We ran PBEsol on HSE06 geometries on interstitial H next to interstitial H in HfZrO4 (space group Pc) (polar orthorhombic phase, Hf and Zr in alternate (001) planes, charge -1, spin 1/2, about C1 symmetry, nucleus: O with 1 H at 2.02 Å, 2 Hf at 2.06 to 2.07 Å and 1 Zr at 2.25 Å, 2.25 Å from the atom with the most spin) (remark: this charge is never the stable one) and found that its isotropic ¹⁷O hyperfine coupling a is -15.1 MHz, its axial ¹⁷O hyperfine coupling b (A∥ = a + 2b) is -2.99 MHz, its quadrupole coupling eQVzz/h of ¹⁷O is 1.25 MHz and its net spin on the atom (in its Voronoi cell) is 0.021 electrons.
When bis(ethylcyclopentadienyl)ruthenium adsorbed on a full inhibitor layer of 1,3-diisopropylimidazol-2-ylidene (bound by IiPr + H* → C9H17N2*; 0.7 per nm²) on amorphous SiO2 with 4.1 OH per nm² (1.45 nm² cell) is calculated with ωB97M-V//r2SCAN+rVV10 (remark: not checked against measurements; one patch of a glass that a learned potential made; the slab has a lower form), the molecular adsorption energy (negative if bound) is -0.98 eV.
We ran RPBE//rev-vdW-DF2 on the surface reaction Al(CH3CH(CH2)CH3)2(Me-amd)(ads) → Al(CH3CH(CH2)CH3)(Me-amd)(ads) + CH3CH(CH2)CH3(ads) on Al/Ir-terminated IrAl(110) (Me-amd: N,N'-dimethylacetamidinate) and found that its activation barrier from the adsorbed reactant is 0.20 eV and its energy of the transition state relative to the gas-phase reactant is 0.28 eV.
When Ta replacing Sc at an intrinsic superlattice stacking fault with (111) fault plane in Al3Sc (space group Pm-3m) (1/3[-1-12] translation across the fault plane) is calculated with RPBE on r2SCAN geometries (remark: not checked against measurements; the reference site may not be converged), the segregation energy (on the site nearest the fault plane, negative if bound) is 0.026 eV and the segregation energy (on the lowest site near the fault, negative if bound) is -0.050 eV.
We ran ωB97X-D3(BJ) on gaseous FeOBr2 (name: dibromooxoiron) and found that its harmonic wavenumber (mode 1 of 6 in ascending order) is 87 cm-1, its harmonic wavenumber (mode 2 of 6 in ascending order) is 90 cm-1, its harmonic wavenumber (mode 3 of 6 in ascending order) is 97 cm-1, its harmonic wavenumber (mode 4 of 6 in ascending order) is 255 cm-1, its harmonic wavenumber (mode 5 of 6 in ascending order) is 416 cm-1 and its harmonic wavenumber (mode 6 of 6 in ascending order) is 994 cm-1.
We ran r2SCAN ΔSCF on r2SCAN+rVV10 geometries on a C atom (in C5H13O2Si; bonded to 3 H and O; one of 2 alike) of the adsorbed product of the step O-H* + Si(nPr)(OMe)3 → O-Si(nPr)(OMe)2* + MeOH on hydroxylated m-HfO2(-111) with terminal and bridging OH coverages of 2.3 and 2.3 nm⁻² (coverage 0.76 × 10¹⁴ cm⁻²) (remark: its lab check passed, but had no case like this; the product may have lower forms) and found that its core-level C 1s binding energy (from the vacuum level of the adsorbate-free surface, calibrated to one measured line) is 291.28 eV.
When the reaction MoCl5 → MoCl4* + Cl* at a full inhibitor layer of 1-octanethiol (bound by OctSH → C8H17S* + ½ H2; 5.9 per nm²), less one molecule per cell, on bare molybdenum(110) (at a gas pressure of 10 Pa, in a 1.54 nm² simulation cell) is calculated with transition-state theory on rev-vdW-DF2//r2SCAN+rVV10 (remark: not checked against measurements; each molecule is taken to wait as the bound ion; from a constrained structure, not a true saddle; its electronic state is in doubt; the adsorbed precursor is ionized, so this holds only at about one per cell; the inhibitors move aside, over an unknown barrier; the reference layer relaxed to a lower form; the top may be a constrained point on the way into the layer; with estimated vibrations), the log10 of the net rate per site in s⁻¹, ignoring competing reactions (250 °C) is -1.1, the log10 of the net rate per site in s⁻¹, ignoring competing reactions (400 °C) is -1.0 and the log10 of the net rate per site in s⁻¹, ignoring competing reactions (550 °C) is -1.0.
We ran HSE06 on r2SCAN+rVV10 geometries on a free-standing θ-Al2O3(001) slab (C2/m) with 6 cation layers (Miller indices referred to a 11.8 × 2.9 × 5.6 Å cell, clean surface) (remark: this method missed its lab check; it may have no barrier to the lower form; only metastable; the k-mesh can miss a band edge) and found that its ionisation energy (from the bulk band edge, mean of both faces) is 8.95 eV.